{"formula": "ScC", "sg": "Pnma, orthorhombic", "case": "element: C, hole: whole", "xc": "r2SCAN, with a whole hole", "first inflection of the C K edge with a whole hole [eV]": 282.4, "first peak of the C K edge with a whole hole [eV]": 287.3, "cross-section at the first peak of the C K edge with a whole hole [Mb]": 2.586, "tallest peak of the C K edge with a whole hole [eV]": 287.3}